Simulation summary

1. MnS in R-3m, neutral point defect v_{Mn}, cell size N_atoms = 28: r²SCAN (remark: doubtful: the moment doesn't fit the electron count, so bands are partly filled on this k-mesh) total magnetic moment per cell 3.854 μ_B, largest on-site spin moment 4.239 μ_B
2. ordered InSe₀.₇₅S₀.₂₅ in P3m1, point defect Zn_{In} (site 2 of 4), 1 in every 16 substituted: PBE+D3(BJ) (remark: doubtful) total magnetic moment per cell 0.177 μ_B, largest on-site spin moment 0.013 μ_B
3. Ti₂N₂ClBr in R3m, point defect S_{Cl}, 1 in every 4 substituted: PBE+D3(BJ) (remark: doubtful) total magnetic moment per cell 0.127 μ_B, largest on-site spin moment 0.025 μ_B
4. AlBiIn₃Sb₃ in R3m, point defect Ge_{Al}, 1 in every 4 substituted: PBE (remark: doubtful) total magnetic moment per cell 0.220 μ_B, largest on-site spin moment 0.028 μ_B
5. α-quartz SiO₂, point defect F_{O}, 1 in every 18 substituted: mBJ total magnetic moment per cell 1 μ_B, largest on-site spin moment 0.345 μ_B
6. iodargyrite (AgI), point defect Te_{I}, 1 in every 18 substituted: LDA (remark: doubtful) total magnetic moment per cell 0.000 μ_B, largest on-site spin moment 0.000 μ_B
7. Bi₂Sb₂S₃Te₃, point defect Br_{S} (next to 3 Sb) in a sheet, 1 in every 6 substituted: PBEsol (remark: doubtful) total magnetic moment per cell 0.284 μ_B, largest on-site spin moment 0.019 μ_B
8. alpha-Si₃N₄ in P31c, point defect S_{N} (site 4 of 4), 1 in every 16 substituted: PBE (remark: doubtful: the moment doesn't fit the electron count, so bands are partly filled on this k-mesh) total magnetic moment per cell 0.885 μ_B, largest on-site spin moment 0.140 μ_B
9. Cs2NaInF6 in Fm-3m, Ca substituting for Na, 1 in 4: WC (remark: doubtful) total magnetic moment per cell 0.371 μ_B, largest on-site spin moment 0.030 μ_B
10. wurtzite ZnO in P63mc, neutral Zn vacancy, 36-atom cell: revPBE (remark: doubtful: the moment doesn't fit the electron count, so bands are partly filled on this k-mesh) total magnetic moment per cell 1.843 μ_B, largest on-site spin moment 0.256 μ_B
11. AlGaIn₂O₆ in R3, point defect Zn_{Al}, 1 in every 4 substituted: LDA total magnetic moment per cell 1 μ_B, largest on-site spin moment 0.096 μ_B
12. Al₂InSc₂N₅ in R3m, point defect Zn_{Al} (site 2 of 2), 1 in every 8 substituted: LDA total magnetic moment per cell 0.988 μ_B, largest on-site spin moment 0.144 μ_B
13. zincblende Si₀.₅Ge₀.₅, neutral point defect v_{Ge}, cell size N_atoms = 32: r2SCAN+rVV10 (remark: doubtful: the moment doesn't fit the electron count, so bands are partly filled on this k-mesh) total magnetic moment per cell 0.667 μ_B, largest on-site spin moment 0.049 μ_B
14. MoWSe₃Te in P3m1, neutral point defect v_{W}, cell size N_atoms = 24: PBE (remark: doubtful) total magnetic moment per cell 0.000 μ_B
15. AlGa₅N₆ in Cm, neutral point defect v_{Ga} (site 4 of 5), cell size N_atoms = 36: PBE total magnetic moment per cell 3 μ_B, largest on-site spin moment 0.238 μ_B
16. rhombohedral Ca3SiO5 in R3m, As substituting for O (site 1 of 9), 1 in 15: r²SCAN total magnetic moment per cell 1 μ_B, largest on-site spin moment 0.363 μ_B
17. ordered Sc₀.₇₅Al₀.₂₅N in Cmmm, neutral point defect v_{Al}, cell size N_atoms = 32: r²SCAN (remark: doubtful) total magnetic moment per cell 0.983 μ_B
18. beta-TaNO in P2₁/c, point defect Mo_{Ta}, 1 in every 8 substituted: PBE total magnetic moment per cell 1 μ_B
19. Ru₂Ba₃KO₉ in P6₃/mmc, neutral point defect v_{O} (6-fold site), cell size N_atoms = 30: LDA (remark: doubtful: the moment doesn't fit the electron count, so bands are partly filled on this k-mesh) total magnetic moment per cell 8.592 μ_B, largest on-site spin moment 1.524 μ_B
20. Cs2PdI6 in Fm-3m, neutral Pd vacancy, 36-atom cell: PBE (remark: doubtful) total magnetic moment per cell 0.000 μ_B
21. Al₃In₂Sb₂As₃ in Cm, point defect Sn_{Sb} (next to 1 Al and 3 In), 1 in every 6 substituted: PBEsol (remark: doubtful: the moment doesn't fit the electron count, so bands are partly filled on this k-mesh) total magnetic moment per cell 0.556 μ_B, largest on-site spin moment 0.081 μ_B
22. Sr2ZrTiO6 in I4/m, neutral Sr vacancy, 30-atom cell: PBE (remark: doubtful) total magnetic moment per cell 1.994 μ_B
23. SnSiO4 in Cmmm, Ag substituting for Si, 1 in 4: vdW-DF-cx (remark: doubtful: the moment doesn't fit the electron count, so bands are partly filled on this k-mesh) total magnetic moment per cell 0.815 μ_B, largest on-site spin moment 0.242 μ_B
24. Li₄NI in R-3m, neutral point defect v_{I}, cell size N_atoms = 24: PBEsol (remark: doubtful) total magnetic moment per cell 0.111 μ_B, largest on-site spin moment 0.001 μ_B
25. B2 FeCo, point defect Pd_{Co}, 25% Pd substitution: PBE total magnetic moment per cell 17 μ_B, largest on-site spin moment 2.846 μ_B
26. CoMnF₄ in Cmm2, neutral point defect Mn_{Co}, cell size N_atoms = 24: PBE+U total magnetic moment per cell 2 μ_B, largest on-site spin moment 4.693 μ_B
27. ZnMnO₂ in P1, neutral point defect v_{Zn} (site 2 of 2), cell size N_atoms = 32: revPBE (remark: doubtful: the moment doesn't fit the electron count, so bands are partly filled on this k-mesh) total magnetic moment per cell 1.385 μ_B, largest on-site spin moment 4.344 μ_B
28. SnGe5 in P3m1, Mn substituting for Sn, 1 in 4: PBE total magnetic moment per cell 3.44 μ_B, largest on-site spin moment 3.288 μ_B
29. Al₂ZnO₄ spinel in Fd-3m, neutral point defect Hᵢ, cell size N_atoms = 28: LDA total magnetic moment per cell 1 μ_B, largest on-site spin moment 0.422 μ_B
30. SbSBr in Pnma, Pb substituting for Sb, 12.5% Pb: PBE+D3(BJ) (remark: doubtful: the moment doesn't fit the electron count, so bands are partly filled on this k-mesh) total magnetic moment per cell 0.703 μ_B, largest on-site spin moment 0.093 μ_B
31. InScY₂N₄ in P4mm, point defect C_{N} (next to 4 In, 1 Sc and 1 Y), 1 in every 16 substituted: LDA (remark: doubtful) total magnetic moment per cell 0.480 μ_B, largest on-site spin moment 0.079 μ_B
32. LiBSiO₄ in I-4, neutral point defect v_{Si}, cell size N_atoms = 35: PW91 total magnetic moment per cell 4 μ_B, largest on-site spin moment 0.822 μ_B